crystal & system & theory & remark & result \\
\hline
N in place of one Ti atom in the top plane of the Si/Ti-terminated C54-TiSi2(131) surface & a < b < c setting, N relaxes off-site & BEEF-vdW on rescaled rev-vdW-DF2 geometries & the same calculation in rev-vdW-DF2 missed its lab check on pure metals; metastable, as the impurity lies lower away from the site & substitution energy (N taken from gaseous NH3 minus 3/2 H2, Ti returned to solid Ti) 1.87 eV; segregation energy (from the like site 4.6 Å deep, negative if this site is favored) -2.59 eV \\
single Cl-for-Al substitution in the terminating Al plane of RuAl(100) & - & BEEF-vdW on rescaled rev-vdW-DF2 geometries & the same calculation in rev-vdW-DF2 missed its lab check on pure metals; metastable, as the impurity lies over 1 eV lower away from the site & substitution energy (Cl taken from gaseous HCl minus ½ H2, Al returned to solid Al) 2.41 eV; segregation energy (from the like site 5.8 Å deep, negative if this site is favored) -2.75 eV \\
one Cu atom filling a monovacancy 1.8 Å beneath the Ir(100) surface & - & BEEF-vdW on rescaled rev-vdW-DF2 geometries & the same calculation in rev-vdW-DF2 missed its lab check on pure metals; the real surface reconstructs, unlike this one & substitution energy (Cu taken from solid Cu, Ir returned to solid Ir) 0.53 eV; segregation energy (from the like site 3.8 Å deep, negative if this site is favored) 0.04 eV \\
one Pt atom filling a single Al vacancy 2.2 Å beneath the Al/Ir-terminated (110) facet of IrAl & - & BEEF-vdW on rescaled rev-vdW-DF2 geometries & the same calculation in rev-vdW-DF2 missed its lab check on pure metals & substitution energy (Pt taken from solid Pt, Al returned to solid Al) 3.10 eV; segregation energy (from the like site 4.4 Å deep, negative if this site is favored) -0.29 eV \\
one Ag atom filling a monovacancy 1.8 Å beneath the Rh(100) surface & - & r2SCAN+rVV10 on rescaled rev-vdW-DF2 geometries & the same calculation in rev-vdW-DF2 missed its lab check on pure metals & substitution energy (Ag taken from solid Ag, Rh returned to solid Rh) 1.24 eV; segregation energy (from the like site 3.7 Å deep, negative if this site is favored) 0.12 eV \\
oxygen incorporated at one Si lattice site 0.5 Å beneath the Si-terminated (112) surface of MoSi$_{2}$ (tetragonal) & O displaced from the lattice site after relaxation & RPBE on rescaled rev-vdW-DF2 geometries & the same calculation in rev-vdW-DF2 missed its lab check on pure metals & substitution energy (O taken from gaseous H2O minus H2, Si returned to solid Si) 0.63 eV; segregation energy (from the like site 4.4 Å deep, negative if this site is favored) -3.24 eV \\
Cu_Si in TaSi$_{2}$(10-12) (Si termination, depth 4.2 Å) & - & r2SCAN+rVV10 on rescaled rev-vdW-DF2 geometries & the same calculation in rev-vdW-DF2 missed its lab check on pure metals & substitution energy (Cu taken from solid Cu, Si returned to solid Si) 1.36 eV \\
Ge in place of one Co atom 0.7 Å below the Si-terminated CoSi2(111) surface & Ge relaxes off the site & rev-vdW-DF2 & this method missed its lab check on pure metals; the thin clean slab is slightly more stable with its upper planes slid & substitution energy (Ge taken from solid Ge, Co returned to ferromagnetic solid Co) 1.12 eV; segregation energy (from the like site 3.8 Å deep, negative if this site is favored) -1.25 eV \\